* Ir3CoSi4 in Pm: DFT (PBEsol) formation energy -0.70 eV/atom